Simulation summary

In3GaPSb3 (P1), Sn substituting for P, 1 in 4
functional: PET-OMat-S+D3(BJ) (machine-learned potential)
substitution energy: 0.78 eV

AgHg2GaS4 (I-42m), Pb_Ag center, 1 in every 4 substituted
functional: r²SCAN
substitution energy: 0.64 eV

Sc2CoAs (Amm2), Zn_As center, 1 in every 6 substituted
functional: PBEsol
substitution energy: 2.33 eV

Co2HfSi2 (I4/mmm), Cu_Si center, 1 in every 10 substituted
functional: AM05
remark: doubtful: it includes the strain energy of another functional's geometry
substitution energy: 2.41 eV